Calculations on H_i point defect near the interface of a-Al2O3 on a-SiO2 (3.6 Å into the amorphous SiO2 from interface 1, bonded to 1 O at charge +1, bonded to 1 Si at charge -1) with HISS (remark: one site in one model; its depth differs with its charge; the same calculation in HSE06 missed its lab check) yield a +1/-1 CTL referenced to the VBM of amorphous Al2O3 of 4.56 eV.